First-principles data

Task: estimate the hybrid DFT (HSE06) result for Pb19Ti6RuO14I36 (P3).
Answer: theoretical smallest direct band-gap energy Eg,dir 2.23 eV